First-principles data

BaScGaTe4 (#111), on the lattice of BaAlGaTe4
functional: r²SCAN
⟨d_NN⟩: 2.792 Å
avg. NN distance at the Sc site (4 neighbors): 2.777 Å

Ge2SSeTe2 (#156), on the lattice of Sn2SSeTe2
functional: rVV10
⟨d_NN⟩: 2.813 Å
avg. NN distance at the Ge site (6 neighbors): 2.966 Å

ZrSnSe3Te (#156), on the lattice of ZrTiSe3Te
functional: r2SCAN+rVV10
⟨d_NN⟩: 2.711 Å
avg. NN distance at the Sn site (6 neighbors): 2.778 Å

Ta2WMoC4 (Pmm2), on the lattice of Ta2WMoN4
functional: r²SCAN
⟨d_NN⟩: 2.195 Å
avg. NN distance at the C site (6 neighbors): 2.205 Å

SrVNO2 (#46), on the lattice of SrTaNO2
functional: r²SCAN
⟨d_NN⟩: 2.019 Å
avg. NN distance at the V site (6 neighbors): 2.030 Å

2H-SnS2 (#164), +1.6% uniaxial strain along [11-20], other dimensions held
functional: r2SCAN+D3(BJ)
⟨d_NN⟩: 2.564 Å
shortest Sn–neighbor distance in the first coordination shell: 2.564 Å
d_max from Sn to its first coordination shell: 2.584 Å

ZnS (#160), on the lattice of ZnSe
functional: r²SCAN
⟨d_NN⟩: 2.451 Å
avg. NN distance at the S site (4 neighbors): 2.454 Å

BaLaAu2Sn2 (#164), +1.5% uniaxial strain along [0001], other dimensions held
functional: r²SCAN
⟨d_NN⟩: 3.029 Å
shortest Ba–neighbor distance in the first coordination shell: 3.699 Å
d_max from Ba to its first coordination shell: 4.369 Å

NbCrN (#129), +3% shear strain between [100] and [001]
functional: r²SCAN
⟨d_NN⟩: 2.073 Å
shortest Cr–neighbor distance in the first coordination shell: 2.037 Å
d_max from Cr to its first coordination shell: 2.037 Å

Fr5CuO2Po (P4/mmm), +1.5% uniaxial strain along [110], other dimensions held
functional: r²SCAN
⟨d_NN⟩: 2.782 Å
shortest O–neighbor distance in the first coordination shell: 1.791 Å
d_max from O to its first coordination shell: 1.791 Å

SrNi (P63/mmc), on the lattice of BaNi
functional: r²SCAN
⟨d_NN⟩: 2.777 Å
avg. NN distance at the Sr site (6 neighbors): 3.202 Å

Ca2AlBiO6 (#87), on the lattice of Sr2AlBiO6
functional: HSE
⟨d_NN⟩: 2.072 Å
avg. NN distance at the Ca site (8 neighbors): 2.639 Å